{"formula": "amorphous In-Ga-Zn oxide (In:Ga:Zn = 2:3:1)", "case": "hydroxyl's O at an O vacancy holding two H (charge +2)", "xc": "HSE06 ΔSCF on r²SCAN geometries", "remark": "a learned potential made the glass; some sites include a lasting rearrangement of the glass", "scatter (1σ) of the core-level O 1s binding-energy shift (over 8 sites) [eV]": 0.35}
{"formula": "amorphous InGaZnO_x (In/Ga/Zn molar ratio 3/1/2)", "case": "Zn atom (with a share of the trapped electrons; neighbours O at 2.05, 2.11, 2.11 and 2.33 Å; nearest metal Ga at 2.41 Å; 5.27 Å from the defect) at interstitial H (charge -1; as a hydroxyl; nearest metals Ga at 2.3 Å, In at 2.6 Å, In at 2.8 Å, In at 2.8 Å and Ga at 3.0 Å)", "xc": "LAK ΔSCF on r²SCAN geometries", "remark": "not checked against measurements; a learned potential made the glass; it may ionize in a larger cell; metals trap two of the electrons, and in HSE06 such forms are almost never as stable as charge +1; without the cell's charged background, about 0.2 eV higher per unit of positive charge", "core-level Zn 2p binding-energy shift (relative to its element's mean in the defect-free film) [eV]": -0.45}
{"formula": "otherwise H-covered Si(110)", "case": "band of the rock of PH2 bonded to Ge (one mode per cell) at the reacting site after the step PH3(g) → PH2* + H* (at two bonded surface atoms (bare Ge and bare Ge)), 1.3 nm² cell", "xc": "PBEsol", "remark": "not checked against measurements; the product may have lower forms", "infrared intensity (per cell, field normal to the surface) [km/mol]": 0.0}
{"formula": "*CH2N(CH2)CH2CH2N → *CH2CH2N(CH2)CH2 + *N on Ni2Al3(10-11) (Al-terminated)", "xc": "harmonic transition-state theory on rev-vdW-DF2", "remark": "this method missed its lab check on barriers", "log10 of the forward rate constant in s⁻¹ (200 °C)": 0.1, "log10 of the forward rate constant in s⁻¹ (300 °C)": 2.5, "log10 of the forward rate constant in s⁻¹ (400 °C)": 4.1, "log10 of the backward rate constant in s⁻¹ (300 °C, per site at unit coverages)": -4.6}
{"formula": "bare (111)-oriented palladium surface", "case": "ordered monolayer of the phosphonic acid C4H11O3P (R-PO(OH)2 → RPO3H* + ½ H2, R = butyl), 2-molecule cell, 4.36 molecules/nm²", "xc": "rev-vdW-DF2", "remark": "this kind of calculation missed its lab check; r2SCAN+rVV10's magnetism here may be an artefact", "monolayer thickness (from the uncoated surface's top atom to the molecules', not counting H) [Å]": 7.1}
{"formula": "TaB2", "sg": "P6/mmm, #191", "case": "magnesium diffusion by exchange with a vacancy, substituting for Ta, as a complex with a vacant Ta site", "xc": "r2SCAN", "remark": "a structure wasn't relaxed in its final electronic state", "Bader charge of Mg (in the lowest state) [e]": 1.70, "magnetic moment of Mg (in the lowest state) [μB]": 0, "relaxation volume (in the lowest state) [Å³]": -4.8, "shortest Mg-B distance (in the lowest state) [Å]": 2.42, "shortest Mg-Ta distance (in the lowest state) [Å]": 3.09}
{"formula": "Pt(111) slab with 3% in-plane biaxial tensile strain", "xc": "RPBE", "remark": "the program warned about an electronic state", "work function [eV]": 5.5}
{"formula": "dissociation of adsorbed HI into adsorbed H and I on Rh(111) with 3.0 preadsorbed CH2CHCH2 per nm²", "case": "A = 1.01 nm²", "xc": "optB88-vdW//rev-vdW-DF2", "remark": "the same calculation in rev-vdW-DF2 missed its lab check on clean surfaces' barriers; any barrier to entering the layer is left out; the saddle is mainly another motion than the bond's breaking", "energy of the transition state relative to the gas-phase reactant [eV]": -0.55}
{"formula": "the aqueous cleavage of the Si-O bond of Si(CH3)(OH)2-OSiH3 (a cluster model of a low-k organosilicate) by HF2⁻", "case": "2 further explicit waters, etchant at 1 mol/L, associative path", "xc": "ωB97M-V/C-PCM//B3LYP-D4", "remark": "this method missed its lab check", "Gibbs energy barrier at 25 °C (largest rise from the reactants or any minimum reached first) [kJ/mol]": 57.4, "log10 of the Eyring rate per bond in s⁻¹ (25 °C, 1 mol/L of etchant)": 2.7}
{"formula": "reaction of Al(CH3O)(CH3)Cl with CH3OH to form Al(CH3O)2Cl and CH4 in the gas phase", "xc": "transition-state theory with Eckart tunneling on ωB97M-V//ωB97X-D3(BJ)", "remark": "this method missed its lab check on rates; overstated, as the saddle lies below the reactants", "log10 of the rate constant in cm³ molecule⁻¹ s⁻¹ (100 °C, high-pressure limit)": -13.3, "log10 of the rate constant in cm³ molecule⁻¹ s⁻¹ (200 °C, high-pressure limit)": -13.6, "log10 of the rate constant in cm³ molecule⁻¹ s⁻¹ (300 °C, high-pressure limit)": -13.7, "log10 of the rate constant in cm³ molecule⁻¹ s⁻¹ (400 °C, high-pressure limit)": -13.8}
{"formula": "bare (110)-oriented tungsten surface", "case": "surface W atom (bonded to 10 W, and to 2 C of the adsorbate; 0.1 Å above the adsorbate-free surface's top heavy atom; one of 2 alike) beside the adsorbed product of the step CoCp2 → Co(C5H5)* + C5H5*, areal coverage of 0.88 per square nanometer", "xc": "r²SCAN ΔSCF on r²SCAN+rVV10 geometries", "remark": "its lab check passed, but had no case like this; the product may have lower forms", "core-level W 4f7/2 binding energy (from the Fermi level, calibrated to one measured line) [eV]": 31.24, "core-level W 4f7/2 binding-energy shift (relative to the substrate's own line) [eV]": -0.15, "initial-state part of the W 4f7/2 shift (relative to the substrate's own line) [eV]": 0.00, "final-state (screening) part of the W 4f7/2 shift (relative to the substrate's own line) [eV]": -0.15}
{"formula": "bare GaN(10-10)", "case": "ordered monolayer of the thiol C6H6S (R-SH → RS* + H*, R = phenyl, H* on a surface anion), 2.43 molecules per nm², 2 per cell", "xc": "rev-vdW-DF2", "remark": "this kind of calculation missed its lab check", "monolayer thickness (from the uncoated surface's top atom to the molecules', not counting H) [Å]": 3.7}
{"formula": "Al(CH3)2Cl* dissociation to Al(CH3)2* and Cl* on the Al/Co-terminated CoAl(110) surface at a preadsorbed Al coverage of 14.3 nm⁻²", "case": "A = 0.91 nm²", "xc": "optB88-vdW//rev-vdW-DF2", "remark": "the same calculation in rev-vdW-DF2 missed its lab check on clean surfaces' barriers; further bonds break past the saddle", "energy of the transition state relative to the gas-phase reactant [eV]": -1.44}
{"formula": "decomposition of WO2Cl2* to WO2Cl* + Cl* over silicon-terminated tetragonal WSi2(112) with preadsorbed tungsten (18.5 atoms/nm²)", "case": "A = 1.24 nm²", "xc": "harmonic transition-state theory on RPBE//rev-vdW-DF2", "remark": "the surface itself rearranges; an adsorbed state may be short-lived; it may split as it lands; the layer is metastable; may be too fast, as any rise to the separated fragments isn't counted", "log10 of the forward rate constant in s⁻¹ (200 °C)": 10.9, "log10 of the forward rate constant in s⁻¹ (300 °C)": 11.2, "log10 of the forward rate constant in s⁻¹ (400 °C)": 11.5}
{"formula": "amorphous InGaZnO_x (In/Ga/Zn molar ratio 3/1/1)", "case": "O atom (bonded to 2 In and 1 Ga at 1.87 to 2.21 Å), no defects, quench #6", "xc": "LAK on r²SCAN geometries", "remark": "such values missed their lab check; a learned potential made the glass", "quadrupole coupling C_Q of ¹⁷O [MHz]": 3.36}
{"formula": "rutile MgF2", "case": "ruthenium interstitial defect (Ru_i)", "xc": "HSE06", "remark": "a lower state may be missing; a further charge may be stable; the carriers may be the host's own; a charge may not be stable; this method missed its lab check", "highest stable charge [e]": 4}
{"formula": "initially clean monoclinic WO3(001) with 5.5 HCl per nm² adsorbed", "case": "cell area 1.08 nm²", "xc": "r²SCAN+rVV10", "remark": "from a provisional projection", "mean Cl-W ICOHP (added Cl bonded to 1 W) [eV]": -3.99, "mean Cl-W bond order ICOBI (added Cl bonded to 1 W)": 0.64}
{"formula": "gaseous NiH(acac)", "case": "name: (acetylacetonato)hydridonickel", "xc": "G0W0@ωB97X-D3(BJ)//ωB97X-D3(BJ)", "remark": "not checked against measurements", "binding energy of occupied level 13 (counted from the highest, with levels of like energy grouped) [eV]": 12.1, "binding energy of occupied level 14 (counted from the highest, with levels of like energy grouped) [eV]": 12.7, "binding energy of occupied level 15 (counted from the highest, with levels of like energy grouped) [eV]": 12.8, "binding energy of occupied level 16 (counted from the highest, with levels of like energy grouped) [eV]": 12.9, "binding energy of occupied level 17 (counted from the highest, with levels of like energy grouped) [eV]": 13.2, "binding energy of occupied level 18 (counted from the highest, with levels of like energy grouped) [eV]": 13.2}
{"formula": "V_N + 2H defect close to the Al2O3/GaN(0001) interface", "case": "d = 0.9 Å into GaN, interface 2: N-polar GaN(000-1)/Al2O3", "xc": "r2SCAN", "remark": "one site in one model; shallow levels aren't counted; the passivant doesn't stay bonded at the defect; includes a wider rearrangement of the stack; the defect moves or rebonds away from this site", "stable charge with the Fermi level at the VBM of GaN [e]": 5, "stable charge with the Fermi level at the CBM of GaN [e]": 1}
{"formula": "vapor-phase ligand metathesis of ReF6 with SiH2Cl2 giving ReClF5 and SiH2ClF", "xc": "PW6B95-D3(BJ)//ωB97X-D3(BJ)", "remark": "not checked against measurements; strong spin-orbit coupling is left out", "reaction enthalpy at 298 K [kJ/mol]": -40.2}
{"formula": "amorphous SiO2 with 4.1 OH per nm²", "case": "etch step (*O)2Si(OH)2 + HF(g) + HF(g) → (*O)SiF(OH)2 + *OH + HF(g) (HF breaking the Si-O back bond, with a second HF as the proton's relay), at a site where one Si atom starts bonded to O at 1.60, O at 1.63, O at 1.64, O at 1.64 Å, 1.45 nm² cell", "xc": "ωB97M-V//r²SCAN+rVV10", "remark": "r2SCAN+rVV10 missed its lab check on barriers; a higher saddle may lie on the way; one patch of a glass that a learned potential made; one site of one small amorphous model; the surface is metastable, as it has a lower form", "activation barrier (from the adsorbed state) [eV]": 1.49, "transition-state energy (relative to the separated reactants) [eV]": 0.15, "reverse barrier (from the adsorbed products) [eV]": 0.84}
{"formula": "ZrSiO4", "sg": "I41/amd", "case": "P on Si's site next to a vacancy of Si, charge 0, Cs symmetry", "xc": "r2SCAN", "mean distance from P to 4 O neighbours (for the defect's P) [Å]": 1.540, "bond length O-O (at the defect) [Å]": 1.312, "net spin moment [μB]": 1}
{"formula": "the gas-phase ion-pair formation e⁻ + SnCl3(SMe) → SnCl3⁻ + SMe⁺ (rearranged) + e⁻", "xc": "ωB97M-V//ωB97X-D3(BJ)", "remark": "not checked against measurements", "thermochemical threshold energy at 0 K [eV]": 6.50}
{"formula": "gaseous BBr2F", "xc": "ωB97X-D3(BJ)", "dipole moment [D]": 0.29}